Calculated properties

Within TM, PdPtB (Fdd2, #43) (remark: doubtful: it includes the strain energy of another functional's geometry) is found to have an energy relative to the ordered Pmn21 structure of -9.547 meV atom⁻¹.

Within rev-vdW-DF2, SnSSe (Pm, #6) is found to have an energy relative to the ordered Pmn21 structure of 4.985 meV atom⁻¹.

ordered ZnS₀.₂₅Se₀.₇₅ (Pc, #7) was studied in PET-MAD-S 1.6 (machine-learned potential), where its energy relative to the ordered Pmn21 structure equals 1.674 meV atom⁻¹.

Mg₂TiSiN₄ (Pm, #6) was studied in SevenNet-l3i5 (machine-learned potential), where its energy relative to the ordered Pmn21 structure equals 30.22 meV atom⁻¹.

RuPN (Pmn2₁, #31) (Pm order) was studied in PET-OMat-S (machine-learned potential), where its energy relative to the ordered Pmn21 structure equals 6.141 meV atom⁻¹.